Calculated properties

According to r2SCAN+rVV10, YInTe3 (space group Ama2) has an electrons per atom (filled shells, Y 4d) of 1.8, an electrons per atom (filled shells, In 5s) of 1.1, a band centre from the valence band top (filled shells, In 5s) of -5.89 eV, an electrons per atom (filled shells, In 5p) of 1.7, an electrons per atom (filled shells, Te 5s) of 1.7 and a band centre from the valence band top (filled shells, Te 5s) of -10.52 eV.

According to DFT-r2SCAN, Sr4Zn3F14 (space group P-62m, hexagonal) has an electrons per atom (filled shells, Zn 3d) of 10, a band centre from the valence band top (filled shells, Zn 3d) of -2.89 eV, an electrons per atom (filled shells, F 2p) of 5.8 and a band centre from the valence band top (filled shells, F 2p) of -2.05 eV.

At the DFT-r2SCAN level, Zr6VGa2 (space group P-62m, hexagonal) shows a quadrupole coupling size (Ga) of 8.52 MHz and a highest NQR line (Ga) of 4.26 MHz.

According to DFT-r2SCAN, Sr3UO2(TeO3)4 (space group C2/c) has a field gradient Vzz (U) of 79.4 ×10²¹ V/m² and a field gradient's asymmetry (U) of 0.07.

According to DFT-r2SCAN, YTiP (space group P4/nmm, tetragonal) has a unscreened plasma energy of free electrons of 3.42 eV, a least unscreened plasma energy over polarisations of 2.22 eV, a lowest plasmon of 17.11 eV, a sunlight absorbed by an opaque piece of 52 %, a daylight through a 10 nm film of 35 % and a width of hyperbolic range of 0.00 eV.

At the DFT-r2SCAN level, La5MnPb3 (space group Pbcm, orthorhombic) shows a mean Bader basin volume (La) of 27.2 Å³, a mean Bader basin volume (Mn) of 27.5 Å³ and a mean Bader basin volume (Pb) of 42.6 Å³.

At the DFT-HSE06 level, FrLiZnTe2 (space group I-4m2) shows a theoretical band gap of 2.3 eV.

At the r2SCAN+U level, YMnGeO5 (space group P-1, triclinic) shows a distance to the next valence band of its spin of 0.10 eV.